When tetragonal ThRh2B2C [I4/mmm] is calculated with DFT (r2SCAN), the length of lattice vector a is 3.868 Å, the unit-cell edge length c is 10.20 Å, the D_calc is 10.26 g/cm³, the mean NN distance is 1.945 Å and the shortest nearest-neighbor distance is 1.516 Å.
We ran DFT (r2SCAN) on phosphorus on the sulfur site in rhombohedral Ac2SH4 [R-3m] (1 in 7) and found that its length of lattice vector a is 4.213 Å, its unit-cell edge length c is 22.83 Å, its average bond length at the dopant site (14 nearest neighbors) is 3.201 Å and its relative change in mean atomic volume is 0.304 %.
We ran AK13 on a neutral sodium vacancy in orthorhombic KNaPdS2 [Cmc2_1] (50-atom cell) (remark: doubtful) and found that its total magnetic moment per cell is 0.399 Bohr magnetons and its maximum local spin moment is 0.076 Bohr magnetons.
When a (100)-oriented surface of monoclinic Sc5SnTe5 [C2/m] (6.1 Å film) is calculated with HSE12s (remark: doubtful: it includes the strain energy of another functional's geometry), the E_surf is 1.11 J m-2.
We ran revPBE0 on tetragonal Cu2ZnGeTe4 [I-4] and found that its theoretical HOMO-LUMO energy gap ΔEHL is 1.365 eV.
When a (100)-oriented film of BaAu4As2 (about 12 Å thick (on the ordered crystal's own axes)) is calculated with DFT-PBEsol, the N(E) within ~0.2 eV of EF is 0.329 states/eV per atom.
When a (010)-oriented surface of orthorhombic Ba2PtSi [Amm2] (7.5 Å film) is calculated with DFT-PBEsol, the E_surf is 0.76 J m-2.
We ran DFT (r2SCAN) on a neutral Na interstitial in FrNa2P [Pmmn] (32-atom cell, from the pure elements) and found that its E_f is 1.24 eV.
When the (100) surface of CaAu2Si2 [I4/mmm] (12.9 Å film) is calculated with DFT (r2SCAN), the E_surf is 0.98 J m-2.
When trigonal AlGeP [P3m1] is calculated with DFT (r2SCAN), the formation energy from the elements is -0.43 eV per atom.
We ran DFT-PBEsol on Mg2Cd3STe4 [Cm] and found that its electron effective mass m* is 0.12 m_e.
We ran HSE06+D3(BJ) on tetragonal Nb3Te2 [I4/mmm] and found that its theoretical energy gap is 0.00 eV.
We ran MVS on a neutral phosphorus vacancy in hexagonal Ba3Sb2P [P-62m] (36-atom cell) (remark: doubtful: the moment doesn't fit the electron count, so bands are partly filled on this k-mesh) and found that its theoretical largest spacing between adjacent energy levels near the Fermi level is 0.683 eV and its theoretical HOMO-LUMO energy gap ΔEHL is 0.000 eV.
We ran DFT-PBEsol on triclinic In3GaAs3Sb [P1] and found that its theoretical HOMO-LUMO energy gap ΔEHL is 0.000 eV.
When a (100)-oriented surface of monoclinic NaCoNi2O6 [C2/m] (9.3 Å film) is calculated with r²SCAN+rVV10, the E_surf is 1.74 J m-2.
When a (100)-oriented surface of orthorhombic ZrRh2 [Pnma] (8.3 Å film) is calculated with DFT (r2SCAN), the N(E) within ~0.2 eV of EF is 0.745 states/eV per atom.
We ran OFR2 on tetragonal TaAsO5 [P4/n] and found that its electron effective mass m* is 0.61 m_e.
When the (110) surface of La2RhPdGe4 [Amm2] (4.6 Å film) is calculated with HISS, the N(E) within ~0.2 eV of EF is 0.451 states/eV per atom.
When a neutral Lu vacancy in LuScB2O6 [R-3] (40-atom cell) is calculated with r²SCAN+D3(BJ), the total magnetic moment per cell is 3 Bohr magnetons and the maximum local spin moment is 0.229 Bohr magnetons.
We ran TASK on monoclinic Mg3CdZn3O7 [Cm] and found that its theoretical largest spacing between adjacent energy levels near the Fermi level is 2.663 eV and its theoretical HOMO-LUMO energy gap ΔEHL is 2.663 eV.
When a neutral yttrium-on-iridium antisite in rhombohedral Y2VIr3 [R-3m] (24-atom cell, from the pure elements) is calculated with r²SCAN+SOC, the E_f is 3.59 eV.
When a sheet of SnTe [Pnma] (3 layers) is calculated with hybrid DFT (HSE06), the E_vac − E_VBM is 4.35 eV.
We ran WC on a (10-11)-oriented surface of rhombohedral Ti4Mo3 [R-3m] (11.3 Å film) (remark: doubtful: it includes the strain energy of another functional's geometry) and found that its E_surf is 2.53 J m-2.
We ran SCAN on a (010)-oriented surface of monoclinic CaAs2 [P2_1/m] (9.4 Å film) and found that its theoretical energy gap is 0.00 eV.